Calculations on Be2SiC2 [No. 137] with r2SCAN+rVV10 yield a G-modulus of 206 GPa and a Young's modulus of elasticity of 461 GPa.
With r2SCAN meta-GGA, we obtain for Y2PaRu [No. 62] a G-modulus of 32 GPa and a Young's modulus of elasticity of 82 GPa.
Calculations on NiCr2O4 [R-3m] with r2SCAN+U yield a G-modulus of 66 GPa and a Young's modulus of elasticity of 177 GPa.
Calculations on ZrCuGe [No. 62] with r2SCAN meta-GGA yield a G-modulus of 79 GPa and a Young's modulus of elasticity of 200 GPa.
With r2SCAN+rVV10, we obtain for CsNi4Rh4Zn2As4 [P4/mmm] a G-modulus of 42 GPa and a Young's modulus of elasticity of 110 GPa.
Calculations on Fe2Ag3B [No. 164] with r2SCAN meta-GGA yield a G-modulus of 32 GPa and a Young's modulus of elasticity of 87 GPa.
With r2SCAN meta-GGA, we obtain for VAgAl [No. 129] a G-modulus of 68 GPa and a Young's modulus of elasticity of 174 GPa.
With r2SCAN+rVV10, we obtain for In32Sn2Bi30O [No. 6] a G-modulus of 15 GPa and a Young's modulus of elasticity of 39 GPa.
With r2SCAN meta-GGA, we obtain for CaBi6O4(PO4)4 [No. 2] a G-modulus of 41 GPa and a Young's modulus of elasticity of 102 GPa.
Calculations on ZnInAlSnN4 [Pc] with r2SCAN+rVV10 yield a G-modulus of 78 GPa and a Young's modulus of elasticity of 203 GPa.
With r2SCAN meta-GGA, we obtain for BaIrGe3 [No. 107] a G-modulus of 48 GPa and a Young's modulus of elasticity of 122 GPa.
With r2SCAN+U, we obtain for NaCuO2 [Cmcm] a G-modulus of 26 GPa and a Young's modulus of elasticity of 68 GPa.